{"compound": "La4N3", "space_group": "Pm-3m", "method": "isotropic Eliashberg theory in PBEsol", "superconducting temperature by isotropic Eliashberg theory [K]": 2.8}